Simulation summary

crystal  symmetry  case  theory  remark  result
Be-doped 4H-SiC (P6₃mc, 1.56% of Si sites substituted, 7.6×10²⁰ cm⁻³)  -  periodically repeated neutral dopants, h site coordinated by 4 C, r2SCAN lattice constants of the pristine host, site symmetry 3m, no SOC  HSE06 on r2SCAN geometries  not checked against measurements; another form is close in energy, and other methods may prefer it; its carriers are neither clearly free nor bound; the valence band edge is ill-defined  calculated mean energy of the 2nd-lowest spin-minority impurity band within the band gap above the VB edge 0.65 eV; calculated lower band edge of the second-lowest minority-channel impurity band in the gap above E_V 0.63 eV; calculated top of the second-lowest minority-spin impurity band in the gap above the valence band edge 0.72 eV; filling of the second-lowest minority-spin impurity band in the gap 0.0 %; fraction on Be of the second-lowest minority-spin impurity band in the band gap 9 %; contribution from atoms neighbouring the Be impurity to the second-lowest-lying minority-spin defect band in the gap 39 %
hydroxylated beta-Ga₂O₃ (010) surface with 5.8 terminal and 5.8 bridging OH groups per square nanometre  -  reaction O-H* + WF6 → O-WF5* + HF (first ligand exchange), lateral cell area of 1.37 nm²  HSE06-D3(BJ)//r2SCAN+rVV10  not checked against measurements; a more strongly bound state lies off this path  ΔE_ads before reaction (negative if bound) -1.02 eV
bare diamond(100) with an (2×1) reconstruction of symmetric dimers  -  C atom (in C2H5O; bonded to 2 H, O and C) of reacted EtOH (split into C2H5O (on C) and H (on C)), areal coverage of 0.99 per square nanometer  r2SCAN on r2SCAN+rVV10 geometries  other products may be lower  Bader charge on C in the ground state 0.51 e; Q_Bader of C (final state, incl. core-hole charge) -0.61 e; adsorbate's uptake of Bader electrons in response to core ionisation (overstates the charge transfer) 0.21
Si₂N₂O (disilicon dinitride oxide)  Cmc2₁  B–Al defect pair (B(Si)–Al(Si)), charge 0, spin 1, about C1 symmetry, nucleus: Si with 1 O at 1.60 Å and 3 N at 1.70 to 1.81 Å, 4.29 Å from the atom with the most spin  PBEsol on HSE06 geometries  -  atomic spin population (Voronoi partitioning) 0.002 electrons
GaAs (gallium arsenide)  F4̄3m  substitutional N on the As site at a perfect screw dislocation, Burgers vector 1/2⟨110⟩, line along ⟨110⟩, core structure: glide set, reconstructed with a double period, one defect per 16.0 Å of line  HSE06 on r2SCAN geometries  not checked against measurements  equilibrium charge state q at the dislocation core for E_F = E_VBM + E_g/2 0.00 e; stable q (bulk site, E_F − E_V = E_g/2) 0.00 e; +2/0 charge-state transition energy at the dislocation core, referenced to the bulk valence band edge 0.28 eV; 0/-2 charge-state transition energy at the dislocation core, referenced to the bulk valence band edge 0.78 eV
a-InGaZnO (In:Ga:Zn = 2:3:1)  -  Zn atom (bonded to 3 O; to 4 O without the defect; 3.52 Å from the defect) at an O vacancy with one H 6.0 Å away (charge -1; as H on metal; the missing O was bonded to 1 In and 2 Ga; the metals nearest to the vacant site are In at 2.0 Å, Zn at 2.3 Å, Ga at 2.5 Å, Ga at 3.0 Å and In at 3.1 Å)  LAK on r2SCAN geometries  such values missed their lab check; a learned potential made the glass; it may ionize in a larger cell; metals trap two of the electrons, and in HSE06 such forms are almost never as stable as charge +1  ⁶⁷Zn NMR quadrupolar coupling parameter C_Q 56.9 MHz
the reaction Al(N(CH3)2)3* → Al(N(CH3)2)2* + N(CH3)2* on Al/Ni-terminated NiAl(110) precovered with 21.9 Ni per nm²  -  1.64 nm² cell  harmonic transition-state theory on r2SCAN+rVV10//rev-vdW-DF2  the same calculation in rev-vdW-DF2 missed its lab check on clean surfaces' barriers; may include the slab's own magnetism; the program warned about an electronic state; may be too fast, as any rise to the separated fragments isn't counted  log10(k_f/s⁻¹) at 200 °C 7.0; log10(k_f/s⁻¹) at 300 °C 8.1; log10(k_f/s⁻¹) at 400 °C 8.9; base-10 logarithm of the reactive sticking coefficient at 300 °C 0.0
amorphous oxide of Ga and Zn in the atomic ratio 2:1  -  Ga atom (neighbours O at 1.83, 1.83, 1.83 and 1.89 Å; nearest metal Zn at 2.73 Å; 3.57 Å from the defect) at interstitial H (charge +1; as a hydroxyl; nearest metals Ga at 2.2 Å, Ga at 2.4 Å, Ga at 2.6 Å, Ga at 3.1 Å and Zn at 3.3 Å)  HSE06 on r2SCAN geometries  such values missed their lab check; a learned potential made the glass  ⁷¹Ga QCC (C_Q) 22.1 MHz; asymmetry η_Q of the quadrupole coupling tensor 0.58
F-terminated Si(100)-(2×1), one F per dimer atom  -  etch step (*Si)SiF3 + Cl(g) → *Si• + SiClF3(g) (Cl• breaking the last Si-Si back bond; once the site has reacted with 2 F2), A = 1.18 nm² per surface cell  r2SCAN+rVV10  -  ΔZPE of activation from the adsorbed state -0.01 eV
bare Al(111)  -  reaction Cu(acac)2 → Cu(acac)* + acac* (dissociative adsorption), 1.10 nm² cell  r2SCAN+rVV10  this method missed its lab check on barriers; a barrierless path may exist; a higher saddle may lie on the way; crowded by its periodic images; the saddle covers only a later part of the step; the saddle covers only part of the step  activation energy of the reverse reaction 0.48 eV
breaking of the V-O bond in a cluster model of V₂O₅, VO(OH)₂-OVO(OH)₂, on reaction with HF in the aqueous phase  -  3 additional explicit H₂O, etchant at 1 mol L⁻¹, path starting with binding of the new group at the metal center  r2SCAN-D4/SMD//B3LYP-D4  this method missed its lab check; includes the metal's uptake of water; the metal may hold too few waters; forms with a further bridge, which can be much lower, were left out  Gibbs free energy of the reactant complex relative to the separated reactants at 25 °C 29.0 kJ/mol; relative free energy ΔG of IM1 at 25 °C (bond still intact, new ligand other than water at the metal centre, separated reactants taken as zero) -9.5 kJ/mol; relative free energy of the second transition structure (H transfer) at 25 °C, with the sum of the isolated reactants set to zero 30.5 kJ/mol; Gibbs free energy change at 25 °C from the separated reactants to the second intermediate, with the bond intact and a new non-water ligand on the metal center 29.8 kJ/mol; Gibbs free energy of TS3 (V-O bond cleavage) relative to the separated reactants at 25 °C 43.2 kJ/mol
β-Si3N4(0001) with 6.0 NH2 and 6.0 NH per nm², after adding 2.7 HCl per nm²  -  one impact of a neutral 25 eV Ar atom, incident along the normal, on a line that passes 1.67 Å from Cl 1.9 Å above the top and 1.51 Å from H 0.5 Å above the top, slab at 0 K, at the moment of the greatest force on the projectile  r2SCAN  not checked against measurements; one trajectory, not a mean  E_pot relative to the resting slab plus the isolated projectile 9.08 eV
Zn2SnO4 (P4122) with Hf on 25% of the Sn sites (3.1×10²¹ cm⁻³)  -  periodic array of neutral dopants, at the undoped r2SCAN lattice  r2SCAN  not checked against measurements  ⟨Δa/a⟩ expected on full cell relaxation 0.049 %; Δc/c upon cell relaxation -0.067 %; basal-plane strain upon cell relaxation 0.106 %; dopant-induced linear strain normalized to dopant density 0.16 Å^3; calculated strain-only band gap change ΔE_g on doping -0.002 eV
dissociation of CH₃CH₂CH* into CH₃CH₂C* and H* on the Si-terminated HfSi(210) surface (lattice parameters b < c < a)  -  -  rev-vdW-DF2  -  transition-state C–H bond length for the bond being broken 1.70 Å; magnitude of the imaginary vibrational wavenumber at the saddle point, slab kept rigid 1017 1/cm; total net Bader charge of the adsorbed species in the TS geometry -1.47 e; ZPE difference between transition state and initial state -0.15 eV
monoclinic zirconia  P2₁/c  Mg–Mg defect pair (Mg(Zr)–Mg(Zr)), q = -2  r2SCAN  such values missed their lab check  initial-state O 1s core-level binding energy shift relative to the pristine crystal for an atom 3.0 Å from the defect center (higher value of 2 inequivalent site types at that distance) -0.53 eV; initial-state O 1s core-level binding-energy shift relative to the perfect crystal (single atom 3.1 Å from the defect center, lower value of the 2 inequivalent sites at that distance) -0.75 eV; initial-state O 1s core-level binding energy shift relative to the pristine crystal for an atom 3.1 Å from the defect center (higher value of 2 inequivalent site types at that distance) 1.95 eV; initial-state O 1s core-level binding energy shift relative to the pristine crystal for an atom 3.2 Å from the defect center -0.67 eV; initial-state O 1s core-level binding energy shift relative to the pristine crystal for an atom 3.8 Å from the defect center -0.69 eV; initial-state O 1s core-level binding energy shift relative to the pristine crystal for an atom 3.9 Å from the defect center -0.52 eV
amorphous oxide of In and Ga in the atomic ratio 1:2  -  Ga atom (bonded to 4 O at 1.81 to 1.91 Å), pristine structure from quench run 7  LAK on r2SCAN geometries  such values missed their lab check; a learned potential made the glass  ⁷¹Ga QCC (C_Q) 26.2 MHz
gaseous AlH3(NEtMe2)  -  name: (ethyldimethylamine)trihydridoaluminium (DMEAA)  G0W0@ωB97X-D3(BJ)//ωB97X-D3(BJ)  -  binding energy of occupied level 1, counted from the highest, with levels of like energy grouped 10.0 eV
quartz (silica)  P3₂21  Zr–As defect pair (Zr(Si)–As(Si)), q = 0, S = 1/2, approximately C1 symmetry  PBEsol on HSE06 geometries  this charge is never the stable one  net spin magnetization summed over all As sites 0.40 electrons; net spin magnetization summed over all O sites 0.57 electrons; net spin magnetization summed over all Si sites 0.02 electrons; net spin magnetization summed over all Zr sites 0.00 electrons
single adatom of Pd at a step of type A (square microfacet) on Au(111)  -  -  RPBE  the same calculation in r2SCAN+rVV10 missed its lab check on metal adatoms  E_ad at the lower side of the step edge (isolated-atom reference, negative = stable) -2.796 eV
subsurface interstitial F under the Mo(111) surface  -  1.9 F atoms/nm², most stable site 2.15 to 4.3 Å deep  rev-vdW-DF2  -  maximum host-atom displacement Δr_max 0.39 Å; energy penalty for host lattice deformation 2.10 eV
single Pd atom adsorbed at a close-packed step of Rh(100)  -  -  r2SCAN+rVV10  the program warned about an electronic state; the slab's magnetism may be an artefact  total-energy difference, adatom at the base of the step minus adatom on the terrace -0.343 eV
amorphous oxide of In and Ga in the atomic ratio 1:5  -  O atom (bonded to 4 Ga at 1.84 to 2.21 Å), pristine structure from quench run 8  r2SCAN with semicore states  such values missed their lab check; a learned potential made the glass  ¹⁷O QCC (C_Q) -2.14 MHz
amorphous oxide of In and Ga in the atomic ratio 3:1  -  O atom (bonded to 4 In; 3.48 Å from the defect) at interstitial H (charge +1; as a hydroxyl; nearest metals Ga at 2.2 Å, In at 2.6 Å, In at 3.0 Å, Ga at 3.1 Å and In at 3.2 Å)  r2SCAN  not checked against measurements; a learned potential made the glass; without the cell's charged background, about 0.2 eV higher per unit of positive charge; with the core hole its sign may differ  O 1s BE shift (initial state only) vs. mean O BE of the defect-free film 0.63 eV; change in the atom's initial-state O 1s binding energy on introducing the defect 0.19 eV
amorphous GeO2  -  reaction Ge-O + NH3 → Ge-NH2 + H-O of one molecule with one Ge-O bond, at one 1.77 Å bond picked for a low transition state, with the attacked Ge bonded to 4 O, and the leaving O to 2 Ge at an angle of 114° to the bond, with the molecule beside it, before it reacts  r2SCAN+rVV10  a learned potential made the glass  separation between the Ge under attack and the departing O 1.88 Å; distance between the attacked Ge and the N of the molecule 1.98 Å; r(N_mol···H_transferred) 1.02 Å; O(leaving)–H(transferred) distance 2.25 Å